Calculations on CCdNi2Ru (P4/mmm, no. 123) with MACE-MPA-0 (machine-learned potential) yield a lowest optical phonon frequency at Γ (imaginary shown as negative) of 77.49 cm⁻¹.
Calculations on Fe6MoTi5 (Immm, no. 71) with SevenNet-l3i5 (machine-learned potential) yield a lowest optical phonon frequency at Γ (imaginary shown as negative) of 103.8 cm⁻¹.
With rVV10, we obtain for C3H5N3O8 (Cmc21) (at 2 GPa) a lowest optical phonon frequency at Γ (imaginary shown as negative) of 32.21 cm⁻¹.
Calculations on CdHgSTe (R3m, no. 160) (-1% (0001) biaxial strain) with Stillinger-Weber (force field) yield a lowest optical phonon frequency at Γ (imaginary shown as negative) of 55.84 cm⁻¹.
With r2SCAN, we obtain for CaRh2 (Fd-3m) a lowest optical phonon frequency at Γ (imaginary shown as negative) of 94.47 cm⁻¹.
Calculations on As2NiSrTi (I-4m2, no. 119) with r2SCAN yield a lowest optical phonon frequency at Γ (imaginary shown as negative) of 85.80 cm⁻¹.
Calculations on Nb2CoAl3 (Cmmm) with MACE-MPA-0 (machine-learned potential) yield a lowest optical phonon frequency at Γ (imaginary shown as negative) of 96.19 cm⁻¹.
Calculations on Ta2WCo9 (R3m) with MACE-MPA-0 (machine-learned potential) yield a lowest optical phonon frequency at Γ (imaginary shown as negative) of 85.45 cm⁻¹.
With PET-OMAD-S (machine-learned potential), we obtain for BN8Sc3Y4 (P3m1, no. 156) a lowest optical phonon frequency at Γ (imaginary shown as negative) of -375.2 cm⁻¹.
Calculations on C6H5IN2 (P-1, no. 2) with PET-MAD-S 1.6+D3(BJ) (machine-learned potential) yield a lowest optical phonon frequency at Γ (imaginary shown as negative) of 53.61 cm⁻¹.
Calculations on Co2FeGa3 (P4/mmm, no. 123) with r2SCAN (remark: doubtful: it relaxed to a cell whose proportions differ from the given one's by over 8%) yield a lowest optical phonon frequency at Γ (imaginary shown as negative) of 108.4 cm⁻¹.
With PET-OMat-S (machine-learned potential), we obtain for Pd2Cd (C2/m) a lowest optical phonon frequency at Γ (imaginary shown as negative) of 90.88 cm⁻¹.
Calculations on BrCl6Cs2Cu (I4/mmm, no. 139) with PET-OMAD-S (machine-learned potential) yield a lowest optical phonon frequency at Γ (imaginary shown as negative) of 30.83 cm⁻¹.
Calculations on Co3NRh (Pm-3m, no. 221) with PET-OMat-S (machine-learned potential) yield a lowest optical phonon frequency at Γ (imaginary shown as negative) of 110.6 cm⁻¹.
With rev-vdW-DF2, we obtain for Zn2STe (R3m) a lowest optical phonon frequency at Γ (imaginary shown as negative) of 58.79 cm⁻¹.
Calculations on FeCo2Sn (P4/mmm) with SevenNet-0 (machine-learned potential) (remark: doubtful: it relaxed to a cell whose proportions differ from the given one's by over 8%) yield a lowest optical phonon frequency at Γ (imaginary shown as negative) of 63.20 cm⁻¹.